Calculated properties

With r²SCAN+rVV10, we obtain for one Ar atom in non-crystalline SiO2 (remark: a learned potential made the glass) an insertion energy at the most favorable site (from the gas phase, negative when bound, median across 5 cells) of -0.25 eV and a ZPE-corrected solution energy at the most stable site (relative to the free gas, negative if bound, median of 5 cells) of -0.24 eV.